PBEsol predicts that AlN with dual cation substitution by Mg (8.33%) and Ti (8.33%) in the layered-hexagonal (h-BN-type) phase, layers held planar (-2% biaxial strain relative to the wurtzite phase's (0001) plane, one Al40Mg4Ti4N48 SQS cell) (remark: not checked against measurements) has an energy relative to the wurtzite film of 438.0 meV per formula unit.

r2SCAN+rVV10 gives AlN with dual cation substitution by Zn (8.33%) and Hf (8.33%) in the layered-hexagonal (h-BN-type) phase, layers held planar (-1% biaxial strain relative to the wurtzite phase's (0001) plane, one Al40Zn4Hf4N48 SQS cell) (remark: not checked against measurements) an energy relative to the wurtzite film of 430.1 meV per formula unit.